Calculated properties

alpha-aluminum oxide (R3̄c), silicon atom occupying an aluminum lattice site adjacent to a silicon atom occupying an aluminum lattice site (Si_Al–Si_Al), q = -1, S = 1/2, approximately C3 symmetry by r2SCAN on HSE06 geometries (remark: this charge is never the stable one) -> total aluminum spin population 0.06 electrons, total oxygen spin population 0.42 electrons, total silicon spin population 0.52 electrons
4H-silicon carbide, aluminum atom occupying a carbon lattice site (Al_C), 4H, h-site C, charge +3, 2 unpaired electrons, Al off-site, interstitial-plus-vacancy-like, no free-carrier scattering, 1×10²⁰ cm⁻³, direction-averaged by HSE06 (partly with r2SCAN force constants) + T-matrix and Boltzmann transport (remark: the same calculation in r2SCAN missed its lab check on dopants that give free carriers; leaves out scattering by the defect's spin or reorientation; from a small supercell, whose images affect the defect strongly) -> κ_lat at 300 K with the defects modeled as pure mass disorder 408 W/m-K